formula, case, method, result
Sr-doped polar orthorhombic ZrO₂ (Pca2₁) with Sr on 3.12% of cation sites and charge-compensating vacancies on 1.56% of O sites, "(111)-oriented film at -2% biaxial strain, single Zr₃₁SrO₆₃ special quasirandom structure", r²SCAN+rVV10, mean net Bader charge of Sr 1.59 e; mean net Bader charge of Zr 2.68 e; mean net Bader charge of O -1.34 e
polar orthorhombic (Pca21) Hf0.5Zr0.5O2 with Sr on 3.12% of the cation sites and compensating vacancies on 1.56% of the O sites, "(111) film at -3% biaxial strain, one quasi-random Zr16Hf15SrO63 cell", r²SCAN+rVV10, mean net Bader charge of Sr 1.58 e; mean net Bader charge of Hf 2.72 e; mean net Bader charge of Zr 2.68 e; mean net Bader charge of O -1.35 e
monoclinic P21/c HfO₂ with 3.12% cation-site Sr doping and 1.56% of O sites vacant for charge compensation, "coherent with the (111) plane of the polar phase at +2% biaxial strain, in its own most stable orientation, one SQS supercell (Hf₃₁SrO₆₃)", r²SCAN+rVV10, mean net Bader charge of Sr 1.59 e; mean net Bader charge of Hf 2.72 e; mean net Bader charge of O -1.36 e